{"formula": "WMo₂Al", "sg": "Ama2, No. 40", "xc": "EAM (force field)", "remark": "without LO-TO splitting", "highest Γ-point phonon frequency [cm^-1]": 326}
{"formula": "Nb11Os", "sg": "Immm", "xc": "DFT (PBEsol)", "volume [A^3/atom]": 17}